First-principles data

* Th2AuSb3 (P-4m2): r2SCAN meta-GGA heat of formation -0.84 eV/atom
* KNO (P-1): r2SCAN meta-GGA (remark: without LO-TO splitting) maximum zone-center phonon frequency (no LO-TO splitting) 1367 1/cm
* LuIrH3 (No. 221): r2SCAN meta-GGA mean atomic volume 9.5 Å3/atom
* BeAs9 (P3m1): r2SCAN meta-GGA spectrally averaged (700–1350 nm) volume-normalised absorption of a small nanosphere in water 5.9 μm² per μm³, spectrally averaged (400–700 nm) volume-normalised absorption of a small nanosphere in water 9.4 μm² per μm³
* barium orthotitanate (No. 42): r2SCAN, of the electrons alone refr. index 2.152, double refraction 0.036; vs observed: Ba2TiO4 (P21/c): refractive index = 1.891 (at 589 nm, least principal value)
* Na2SnBi (P4/mmm): r2SCAN+rVV10, for the best-conducting or the mean polarisation first plasmon energy E_p (best-conducting or mean polarisation) 3.60 eV
* Rb5K7Se6 (No. 38): r2SCAN meta-GGA optical dielectric constant 3.48
* ScTeCl (Cccm): r2SCAN+rVV10 heat of formation -1.87 eV/atom